First-principles data

hydroxylated m-ZrO2(-111) with 4.5 bridging OH/nm², reaction O-H* + MoOF4 → O-MoOF3* + HF, surface cell area 1.33 nm²
functional: ωB97M-V//r²SCAN+rVV10
remark: not checked against measurements
reaction energy with the products still adsorbed, referenced to the separated reactants: -3.22 eV

the reaction SiI2OCH3* → SiIOCH3* + I* on Si-terminated NbSi2(10-12)
functional: r²SCAN+rVV10//rev-vdW-DF2
remark: not checked against measurements; the surface itself rearranges
energy of reaction with all species adsorbed separately: -0.47 eV